{"formula": "C11H10N2O", "sg": "Cc, monoclinic", "xc": "r2SCAN+rVV10", "formation energy from the elements [eV atom⁻¹]": -0.02}
{"formula": "AgAl2O2(PO4)", "sg": "C2/c, monoclinic", "xc": "r²SCAN", "formation energy from the elements [eV atom⁻¹]": -2.51}
{"formula": "ScTiRh", "sg": "P4/nmm, tetragonal", "xc": "r²SCAN", "formation energy from the elements [eV atom⁻¹]": -0.64}
{"formula": "BiCuSnS4", "sg": "Imma, orthorhombic", "xc": "r²SCAN", "formation energy from the elements [eV atom⁻¹]": -0.39}
{"formula": "SrCaAu", "sg": "Pnma", "xc": "r²SCAN", "formation energy from the elements [eV atom⁻¹]": -0.61}
{"formula": "Ti4V3Co5", "sg": "Amm2", "xc": "r²SCAN", "formation energy from the elements [eV atom⁻¹]": -0.22}
{"formula": "MgAgAs-type LuPtSb", "xc": "r²SCAN", "formation energy from the elements [eV atom⁻¹]": -1.31}
{"formula": "Co7Ga", "sg": "Fm-3m, cubic", "xc": "r²SCAN", "formation energy from the elements [eV atom⁻¹]": 0.00}
{"formula": "Cr2Pd9Bi", "sg": "P4/mmm, tetragonal", "xc": "r²SCAN", "formation energy from the elements [eV atom⁻¹]": -0.18}
{"formula": "ScWO4", "sg": "Cmmm, orthorhombic", "xc": "r2SCAN+U", "formation energy from the elements [eV atom⁻¹]": -2.92}
{"formula": "Cs2Li2B2P4O15", "sg": "P-1, triclinic", "xc": "r²SCAN", "formation energy from the elements [eV atom⁻¹]": -2.52}
{"formula": "RhInSn", "sg": "I4/mmm", "xc": "r²SCAN", "formation energy from the elements [eV atom⁻¹]": -0.42}
{"formula": "CaTi2IrO8", "sg": "Cmmm, orthorhombic", "xc": "r²SCAN", "formation energy from the elements [eV atom⁻¹]": -2.41}
{"formula": "Ca2PbCuF8", "sg": "P-1, triclinic", "xc": "r²SCAN", "formation energy from the elements [eV atom⁻¹]": -3.17}
{"formula": "LaNiPt2Al4", "sg": "R-3m, rhombohedral", "xc": "r²SCAN", "formation energy from the elements [eV atom⁻¹]": -0.91}
{"formula": "CsTl2PaI8", "sg": "P2/m, monoclinic", "xc": "r2SCAN+rVV10", "formation energy from the elements [eV atom⁻¹]": -1.03}